First-principles data

## Li5OsO5 (C2/m)
r²SCAN results
b-axis electron effective mass: 0.65 m_0
electron effective mass along the a axis: 13 m_0

## tetragonal Sr2MgRh2 (P4/mbm)
r²SCAN results
ΔH_f: -0.2 eV/atom

## tetragonal CrRhAl5 (P4/mmm)
r²SCAN results
bulk modulus K: 110 GPa

## Ca3Zn8Ga3 (Immm)
r²SCAN results
L*: 87
CIELAB a*: -1
colour coordinate b*: 0.00
colour coordinate C* (CIELAB): 1

## tetragonal BaCaGa (I4mm)
r²SCAN results
logarithmic volume derivative of the magnetic moment: 0.98
bulk modulus B: 20.7 GPa

## rhombohedral Ba3Pt8In (R3m)
r²SCAN results
optical absorption per unit volume of a small spherical particle in water between 400 and 700 nm: 14 μm²/μm³
optical absorption per unit volume of a small spherical particle in water between 700 and 1350 nm: 4.3 μm²/μm³

## monoclinic Nb5V5Si6 (Pm)
r²SCAN results
net magnetization: 0.1 μB per atom

## tetragonal SrMnF4 (I4/mcm)
r²SCAN+U results
electron effective mass: 0.60 m_0

## orthorhombic La3As2S (Immm)
r²SCAN+rVV10 results
average La Bader charge: 1.65 e
average As Bader charge: -1.74 e
average S Bader charge: -1.47 e

## BaHgCdBr6 (P312)
r²SCAN+rVV10 results
electron density-of-states effective mass: 0.50 m_0
electron effective density of states (Nc) at 300 K: 8.8e+18 per cm³
gap to the next-higher conduction band: 1.31 eV
hole eff. mass: 3.5 m_0
hole DOS effective mass: 5.8 m_0
effective valence band density of states (300 K): 3.5e+20 per cm³

## orthorhombic UBrCl2 (Cmcm)
HSE results
theoretical min. direct gap: 2.41 eV

## MoCrAs2 (Pmc21)
r²SCAN results
bulk modulus K: 110 GPa

## triclinic C28H30N4O4 (P-1)
r²SCAN+rVV10 results
hole effective mass along [1−11]: 1.6 m_0

## AgCl2 (C2/m)
r²SCAN+rVV10 shifted to the HSE06 gap results
index of refraction at 589 nm for light polarized 6° from the c-axis: 0.12
refractive index at 589 nm in a direction 7° from the b axis: 0.25
refractive index at 589 nm nearly normal to the bc plane: 1.98

## trigonal Pm6NiSi2S14 (P3)
r²SCAN results
V/N: 22 A^3/atom

## Y2Sc3Cu2 (C2/m)
r²SCAN results
V/N: 23 A^3/atom